[DFT-HSE06] Au3Zn (space group P-6m2), (11-20) surface, 4.4 Å film (remark: doubtful: it includes the strain energy of another functional's geometry): surface energy = 0.95 J/m2
[OFR2] Bi₂HgSn₂ (001) (space group P1̄, No. 2), thickness t = 11.5 Å (remark: doubtful: it includes the strain energy of another functional's geometry): surface energy = 0.51 J/m2
[DFT (LDA)] YScInN3 (space group Pmmn), (010) surface, 4.7 Å film (remark: doubtful: it includes the strain energy of another functional's geometry): surface energy = 1.14 J/m2
[AM05] NiMgO₃ (100) (space group Pnma, No. 62), thickness t = 5.1 Å (remark: doubtful: it includes the strain energy of another functional's geometry): surface energy = 1.28 J/m2
[DFT-PBEsol] GaNiLa₂Si₂ (100) (space group Imm2, No. 44), thickness t = 4.1 Å: surface energy = 1.31 J/m2
[GAM] Au2In (space group I4/mcm), (101) surface, 11.4 Å film (remark: doubtful: it includes the strain energy of another functional's geometry): surface energy = 0.30 J/m2
[r²SCAN+rVV10] IrCoLaGe₂ (100) (space group I4̄m2, No. 119), thickness t = 4.1 Å: surface energy = 1.65 J/m2
[PBEsol+D3(BJ)] Sn₂Ca₆O (111) (space group Fm3̄m, No. 225), thickness t = 11.2 Å (remark: doubtful: it includes the strain energy of another functional's geometry): surface energy = 1.16 J/m2
[DFT-r2SCAN] TiW2 (space group I4/mmm), (001) surface, 9.5 Å film: surface energy = 4.63 J/m2
[optB88-vdW] Zn₂Ca₃Ge₄ (010) (space group C2/m, No. 12), thickness t = 4.2 Å (remark: doubtful: it includes the strain energy of another functional's geometry): surface energy = 0.94 J/m2
[optB88-vdW] Ag₄CaP₂ (001) (space group P4₂/mnm, No. 136), thickness t = 10.2 Å (remark: doubtful: it includes the strain energy of another functional's geometry): surface energy = 0.99 J/m2
[PET-OMat-S (machine-learned potential)] BeLiN (001) (space group P2₁/c, No. 14), thickness t = 9.4 Å: surface energy = 2.41 J/m2